Computed values

## surface layer of Ir3Pt on the (111) face of iridium
RPBE with the computational hydrogen electrode results
overpotential for O₂ reduction: 0.909 V

## Ir/Rh(111) at −1% strain
RPBE with the computational hydrogen electrode results
overpotential for O₂ reduction: 0.841 V
hydrogen evolution overpotential: 0.15 V

## Rh(111) with a lattice strain of +1%
RPBE with the computational hydrogen electrode results
overpotential for O₂ reduction: 1.15 V

## Au supported on Ir-covered Pd(111) under an external strain of +1.1%
RPBE with the computational hydrogen electrode results
overpotential for O₂ reduction: 0.713 V

## bimetallic Pt-on-Pd(111) system at an imposed strain ε = −1.5%
RPBE with the computational hydrogen electrode results
overpotential for O₂ reduction: 0.490 V
hydrogen evolution overpotential: 0.22 V

## Rh(111)-supported Rh3Ni overlayer (strain −1%)
RPBE with the computational hydrogen electrode results
overpotential for O₂ reduction: 1.24 V
hydrogen evolution overpotential: 0.28 V

## surface layer of Cu3Ni on the (111) face of nickel
RPBE with the computational hydrogen electrode results
overpotential for O₂ reduction: 1.21 V
hydrogen evolution overpotential: 0.13 V